DFT results

Within GGA-PBEsol, BaTb2MgO5 (space group Immm, no. 71) is found to have a direction-averaged CLTE (PBEsol, full QHA, T = 300 K) of 14.5 ppm/K and a fraction of the positive contribution to thermal expansion canceled by modes with negative Grüneisen parameters at room temperature (PBEsol) of 0.0 %.
Ga2Al4Si5P5 (space group R3m, no. 160) was studied in GGA-PBEsol, where its direction-averaged CLTE (PBEsol, full QHA, T = 300 K) equals 2.2 ppm/K and its PBEsol percentage of the other modes' thermal expansion cancelled at room temperature by phonons that stiffen on expansion equals 57 %.
B2 YbAu was studied in GGA-PBEsol, where its direction-averaged CLTE (PBEsol, full QHA, T = 300 K) equals 18.1 ppm/K and its PBEsol percentage of the other modes' thermal expansion cancelled at room temperature by phonons that stiffen on expansion equals 1 %.
Within PBEsol, fully quasi-harmonic, Pd3HgTlSe2 (space group R-3m, no. 166) is found to have a direction-averaged CLTE (PBEsol, full QHA, T = 300 K) of 19.0 ppm/K.
Within PBEsol, fully quasi-harmonic, LiCdBi (space group F-43m) is found to have a direction-averaged CLTE (PBEsol, full QHA, T = 300 K) of 19.1 ppm/K.
ErZn2Ga2 (space group I4/mmm, no. 139) was studied in GGA-PBEsol, where its direction-averaged CLTE (PBEsol, full QHA, T = 300 K) equals 17.3 ppm/K, its PBEsol percentage of the other modes' thermal expansion cancelled at room temperature by phonons that stiffen on expansion equals 0.0 % and its mismatch between the PBEsol mean linear thermal expansion coefficient at room temperature and 21 × 10⁻⁶ K⁻¹ equals 5.2 ppm/K.
Within PBEsol, fully quasi-harmonic, YThSbP (space group R3m, no. 160) is found to have a direction-averaged CLTE (PBEsol, full QHA, T = 300 K) of 8.5 ppm/K.
LiCu2Zn3 (space group P-3m1, no. 164) was studied in GGA-PBEsol, where its direction-averaged CLTE (PBEsol, full QHA, T = 300 K) equals 23.4 ppm/K and its PBEsol percentage of the other modes' thermal expansion cancelled at room temperature by phonons that stiffen on expansion equals 0.0 %.